First-principles data

compound; symmetry; functional; unit cell dimension a [Å]; unit-cell parameter b [Å]; c-axis length [Å]; crystallographic density D_x [g/cc]; average nearest-neighbor distance ⟨d_NN⟩ [Å]
Al2In2PAsSb2; Fmm2; DFT-r2SCAN; 8.517; 8.633; 12.18; 4.697; 2.538